DFT results

ZrN (P63/mmc), (10-10) plane strained biaxially by +0.75% | PET-OMat-S (machine-learned potential) | min. optical phonon freq. at Γ (imag. as negative) 159.7 1/cm
Y4O3S3 (P2/m) | DFT (LDA) (remark: doubtful: it includes the strain energy of another functional's geometry) | E_form -2.85 eV/atom
L10 PtPd | WC | density of electronic states g(E) within roughly 0.2 eV on either side of the Fermi level 1.801 states/eV per atom | average Fermi velocity 3.413 10⁵ m/s
Al2SeS (P3m1), P3m1-ordered, unlike-pair fraction 33% | PBE+D3(BJ) | E_form -0.78 eV/atom